{"formula": "tetragonal HfAl3", "sg": "I4/mmm", "case": "native Al interstitial (Al_i), Al-Al dumbbell on the Al site, approximately along ⟨001⟩, D0_22 structure", "xc": "r²SCAN + dilute-defect thermodynamics with r²SCAN vibrations", "remark": "not checked against measurements", "log10 of the equilibrium defect site fraction (per lattice site) at 400 °C, on-stoichiometry": -7.5, "log10 of the equilibrium defect site fraction (per lattice site) at 400 °C, 0.2 at.% Al excess": -4.2, "log10 of the equilibrium defect site fraction (per lattice site) at 400 °C, 0.2 at.% Hf excess": -8.8}
{"formula": "monoclinic Mo3Al8", "sg": "C2/m", "case": "Mo vacancy (V_Mo), Wyckoff multiplicity 2, site symmetry 2/m, β = 101°", "xc": "PBEsol + dilute-defect thermodynamics with r²SCAN vibrations", "remark": "the same calculation in r2SCAN missed its lab check on diffusion in compounds", "log10 of the equilibrium defect site fraction (per lattice site) at 400 °C, on-stoichiometry": -12.1, "log10 of the equilibrium defect site fraction (per lattice site) at 400 °C, 0.2 at.% Al excess": -5.0, "log10 of the equilibrium defect site fraction (per lattice site) at 400 °C, 0.2 at.% Mo excess": -18.9}
{"formula": "hexagonal Pd2Si", "sg": "P-62m", "case": "Si vacancy (V_Si), site symmetry -62m, multiplicity 1", "xc": "r²SCAN + dilute-defect thermodynamics with r²SCAN vibrations", "remark": "this method missed its lab check on diffusion in compounds; the vibrations may not be converged with the k-points; the crystal distorts easily, so it may depend on the cell; may be far off, as the crystal is nearly unstable", "log10 of the equilibrium defect site fraction (per lattice site) at 400 °C, on-stoichiometry": -13.8, "log10 of the equilibrium defect site fraction (per lattice site) at 400 °C, 0.2 at.% Pd excess": -8.1, "log10 of the equilibrium defect site fraction (per lattice site) at 400 °C, 0.2 at.% Si excess": -20.5}
{"formula": "orthorhombic ReAl6", "sg": "Cmcm", "case": "native Al interstitial (Al_i), two Al atoms sharing one Al site, pair axis roughly ∥ ⟨1-12⟩", "xc": "RPBE + dilute-defect thermodynamics with r²SCAN vibrations", "remark": "not checked against measurements", "log10 of the equilibrium defect site fraction (per lattice site) at 400 °C, on-stoichiometry": -10.5, "log10 of the equilibrium defect site fraction (per lattice site) at 400 °C, 0.2 at.% Al excess": -9.5, "log10 of the equilibrium defect site fraction (per lattice site) at 400 °C, 0.2 at.% Re excess": -11.9}
{"formula": "tetragonal ZrAl3", "sg": "I4/mmm", "case": "Al vacancy (V_Al), D023, mult. 4, site sym. -4m2", "xc": "PBEsol + dilute-defect thermodynamics with r²SCAN vibrations", "remark": "the same calculation in r2SCAN missed its lab check on diffusion in compounds", "log10 of the equilibrium defect site fraction (per lattice site) at 400 °C, on-stoichiometry": -15.9, "log10 of the equilibrium defect site fraction (per lattice site) at 400 °C, 0.2 at.% Al excess": -18.5, "log10 of the equilibrium defect site fraction (per lattice site) at 400 °C, 0.2 at.% Zr excess": -13.7}
{"formula": "cubic LiAl3", "sg": "Pm-3m", "case": "Al vacancy (V_Al)", "xc": "PBEsol + dilute-defect thermodynamics with r²SCAN vibrations", "remark": "the same calculation in r2SCAN missed its lab check on diffusion in compounds", "log10 of the equilibrium defect site fraction (per lattice site) at 400 °C, on-stoichiometry": -7.4, "log10 of the equilibrium defect site fraction (per lattice site) at 400 °C, 0.2 at.% Al excess": -7.4, "log10 of the equilibrium defect site fraction (per lattice site) at 400 °C, 0.2 at.% Li excess": -7.4}
{"formula": "Al3Nb", "sg": "I4/mmm", "case": "Nb on Al's site, site of multiplicity 4 and symmetry -4m2, D022 structure", "xc": "r²SCAN + dilute-defect thermodynamics with r²SCAN vibrations", "remark": "not checked against measurements", "log10 of the equilibrium defect site fraction (per lattice site) at 400 °C, on-stoichiometry": -17.9, "log10 of the equilibrium defect site fraction (per lattice site) at 400 °C, 0.2 at.% Al excess": -32.3, "log10 of the equilibrium defect site fraction (per lattice site) at 400 °C, 0.2 at.% Nb excess": -7.1}
{"formula": "rhombohedral MoAl5", "sg": "R-3c", "case": "Al vacancy (V_Al), Wyckoff multiplicity 18, site symmetry .2", "xc": "RPBE + dilute-defect thermodynamics with r²SCAN vibrations", "remark": "the same calculation in r2SCAN missed its lab check on diffusion in compounds", "log10 of the equilibrium defect site fraction (per lattice site) at 400 °C, on-stoichiometry": -5.4, "log10 of the equilibrium defect site fraction (per lattice site) at 400 °C, 0.2 at.% Al excess": -6.0, "log10 of the equilibrium defect site fraction (per lattice site) at 400 °C, 0.2 at.% Mo excess": -3.4}
{"formula": "cubic RhSi", "sg": "P213", "case": "Rh antisite on the Si site (Rh_Si)", "xc": "r²SCAN + dilute-defect thermodynamics with r²SCAN vibrations", "remark": "not checked against measurements", "log10 of the equilibrium defect site fraction (per lattice site) at 400 °C, on-stoichiometry": -14.0, "log10 of the equilibrium defect site fraction (per lattice site) at 400 °C, 0.2 at.% Rh excess": -3.3, "log10 of the equilibrium defect site fraction (per lattice site) at 400 °C, 0.2 at.% Si excess": -25.0}
{"formula": "cubic CaAl2", "sg": "Fd-3m", "case": "Ca antisite on the Al site (Ca_Al)", "xc": "r²SCAN + dilute-defect thermodynamics with r²SCAN vibrations", "remark": "not checked against measurements", "log10 of the equilibrium defect site fraction (per lattice site) at 400 °C, on-stoichiometry": -12.4, "log10 of the equilibrium defect site fraction (per lattice site) at 400 °C, 0.2 at.% Al excess": -19.1, "log10 of the equilibrium defect site fraction (per lattice site) at 400 °C, 0.2 at.% Ca excess": -2.7}
{"formula": "monoclinic AlAu", "sg": "P21/m", "case": "native Al interstitial (Al_i), most stable open-site configuration found, dumbbells excluded, monoclinic angle β = 92°", "xc": "PBEsol + dilute-defect thermodynamics with r²SCAN vibrations", "remark": "not checked against measurements", "log10 of the equilibrium defect site fraction (per lattice site) at 400 °C, on-stoichiometry": -13.1, "log10 of the equilibrium defect site fraction (per lattice site) at 400 °C, 0.2 at.% Al excess": -11.0, "log10 of the equilibrium defect site fraction (per lattice site) at 400 °C, 0.2 at.% Au excess": -15.2}
{"formula": "orthorhombic NiAl3", "sg": "Pnma", "case": "native Ni interstitial (Ni_i), most stable open-site configuration found, dumbbells excluded", "xc": "RPBE + dilute-defect thermodynamics with r²SCAN vibrations", "remark": "not checked against measurements", "log10 of the equilibrium defect site fraction (per lattice site) at 400 °C, on-stoichiometry": -7.9, "log10 of the equilibrium defect site fraction (per lattice site) at 400 °C, 0.2 at.% Al excess": -11.9, "log10 of the equilibrium defect site fraction (per lattice site) at 400 °C, 0.2 at.% Ni excess": -4.8}
{"formula": "tetragonal AlRe2", "sg": "I4/mmm", "case": "Al antisite on the Re site (Al_Re)", "xc": "RPBE + dilute-defect thermodynamics with r²SCAN vibrations", "remark": "not checked against measurements", "log10 of the equilibrium defect site fraction (per lattice site) at 400 °C, on-stoichiometry": -9.5, "log10 of the equilibrium defect site fraction (per lattice site) at 400 °C, 0.2 at.% Al excess": -2.7, "log10 of the equilibrium defect site fraction (per lattice site) at 400 °C, 0.2 at.% Re excess": -16.3}
{"formula": "tetragonal Al3Ru2", "sg": "I4/mmm", "case": "native Ru interstitial (Ru_i), most stable open-site configuration found, dumbbells excluded", "xc": "RPBE + dilute-defect thermodynamics with r²SCAN vibrations", "remark": "not checked against measurements; uses lower magnetic states in which it wasn't relaxed", "log10 of the equilibrium defect site fraction (per lattice site) at 400 °C, on-stoichiometry": -39.7, "log10 of the equilibrium defect site fraction (per lattice site) at 400 °C, 0.2 at.% Al excess": -46.3, "log10 of the equilibrium defect site fraction (per lattice site) at 400 °C, 0.2 at.% Ru excess": -33.2}
{"formula": "tetragonal LaSi2", "sg": "I41/amd", "case": "native La interstitial (La_i), most stable open-site configuration found, dumbbells excluded", "xc": "r²SCAN + dilute-defect thermodynamics with r²SCAN vibrations", "remark": "not checked against measurements", "log10 of the equilibrium defect site fraction (per lattice site) at 400 °C, on-stoichiometry": -55.4, "log10 of the equilibrium defect site fraction (per lattice site) at 400 °C, 0.2 at.% La excess": -48.2, "log10 of the equilibrium defect site fraction (per lattice site) at 400 °C, 0.2 at.% Si excess": -58.9}
{"formula": "cubic CoSi2", "sg": "Fm-3m", "case": "Co vacancy (V_Co)", "xc": "r²SCAN + dilute-defect thermodynamics with r²SCAN vibrations", "remark": "this method missed its lab check on diffusion in compounds; the vibrations may not be converged with the k-points", "log10 of the equilibrium defect site fraction (per lattice site) at 400 °C, on-stoichiometry": -6.9, "log10 of the equilibrium defect site fraction (per lattice site) at 400 °C, 0.2 at.% Co excess": -10.8, "log10 of the equilibrium defect site fraction (per lattice site) at 400 °C, 0.2 at.% Si excess": -4.1}
{"formula": "cubic AlIr", "sg": "Pm-3m", "case": "native Al interstitial (Al_i), two Al atoms sharing one Al site, pair axis roughly ∥ ⟨01-1⟩", "xc": "PBEsol + dilute-defect thermodynamics with r²SCAN vibrations", "remark": "not checked against measurements; pairs of vacancies form at almost no cost in this crystal", "log10 of the equilibrium defect site fraction (per lattice site) at 400 °C, on-stoichiometry": -59.9, "log10 of the equilibrium defect site fraction (per lattice site) at 400 °C, 0.2 at.% Al excess": -59.2, "log10 of the equilibrium defect site fraction (per lattice site) at 400 °C, 0.2 at.% Ir excess": -60.6}
{"formula": "cubic Al2Pt", "sg": "Fm-3m", "case": "Pt vacancy (V_Pt)", "xc": "r²SCAN + dilute-defect thermodynamics with r²SCAN vibrations", "remark": "this method missed its lab check on diffusion in compounds", "log10 of the equilibrium defect site fraction (per lattice site) at 400 °C, on-stoichiometry": -13.6, "log10 of the equilibrium defect site fraction (per lattice site) at 400 °C, 0.2 at.% Al excess": -9.3, "log10 of the equilibrium defect site fraction (per lattice site) at 400 °C, 0.2 at.% Pt excess": -15.8}
{"formula": "orthorhombic Rh2Si", "sg": "Pnma", "case": "Si vacancy (V_Si)", "xc": "r²SCAN + dilute-defect thermodynamics with r²SCAN vibrations", "remark": "this method missed its lab check on diffusion in compounds", "log10 of the equilibrium defect site fraction (per lattice site) at 400 °C, on-stoichiometry": -11.1, "log10 of the equilibrium defect site fraction (per lattice site) at 400 °C, 0.2 at.% Rh excess": -5.8, "log10 of the equilibrium defect site fraction (per lattice site) at 400 °C, 0.2 at.% Si excess": -21.4}
{"formula": "orthorhombic Ru2Si", "sg": "Pnma", "case": "antisite–interstitial pair (Ru_Si + Si_i), lowest-energy structure identified", "xc": "PBEsol + dilute-defect thermodynamics with r²SCAN vibrations", "remark": "not checked against measurements", "log10 of the equilibrium defect site fraction (per lattice site) at 400 °C, on-stoichiometry": -24.4, "log10 of the equilibrium defect site fraction (per lattice site) at 400 °C, 0.2 at.% Ru excess": -22.9, "log10 of the equilibrium defect site fraction (per lattice site) at 400 °C, 0.2 at.% Si excess": -26.0}
{"formula": "cubic AlZr3", "sg": "Pm-3m", "case": "Zr vacancy (V_Zr)", "xc": "r²SCAN + dilute-defect thermodynamics with r²SCAN vibrations", "remark": "this method missed its lab check on diffusion in compounds", "log10 of the equilibrium defect site fraction (per lattice site) at 400 °C, on-stoichiometry": -15.4, "log10 of the equilibrium defect site fraction (per lattice site) at 400 °C, 0.2 at.% Al excess": -14.7, "log10 of the equilibrium defect site fraction (per lattice site) at 400 °C, 0.2 at.% Zr excess": -16.1}
{"formula": "Pt2Al3", "sg": "P-3m1", "case": "Pt on Al's site, site of multiplicity 1 and symmetry -3m.", "xc": "r²SCAN + dilute-defect thermodynamics with r²SCAN vibrations", "remark": "not checked against measurements", "log10 of the equilibrium defect site fraction (per lattice site) at 400 °C, on-stoichiometry": -20.6, "log10 of the equilibrium defect site fraction (per lattice site) at 400 °C, 0.2 at.% Al excess": -31.3, "log10 of the equilibrium defect site fraction (per lattice site) at 400 °C, 0.2 at.% Pt excess": -6.8}
{"formula": "tetragonal W5Si3", "sg": "I4/mcm", "case": "native Si interstitial (Si_i), most stable open-site configuration found, dumbbells excluded", "xc": "RPBE + dilute-defect thermodynamics with r²SCAN vibrations", "remark": "not checked against measurements", "log10 of the equilibrium defect site fraction (per lattice site) at 400 °C, on-stoichiometry": -33.9, "log10 of the equilibrium defect site fraction (per lattice site) at 400 °C, 0.2 at.% Si excess": -31.8, "log10 of the equilibrium defect site fraction (per lattice site) at 400 °C, 0.2 at.% W excess": -34.7}
{"formula": "tetragonal Pt2Si", "sg": "I4/mmm", "case": "Si vacancy (V_Si)", "xc": "r²SCAN + dilute-defect thermodynamics with r²SCAN vibrations", "remark": "this method missed its lab check on diffusion in compounds", "log10 of the equilibrium defect site fraction (per lattice site) at 400 °C, on-stoichiometry": -9.3, "log10 of the equilibrium defect site fraction (per lattice site) at 400 °C, 0.2 at.% Pt excess": -2.5, "log10 of the equilibrium defect site fraction (per lattice site) at 400 °C, 0.2 at.% Si excess": -21.3}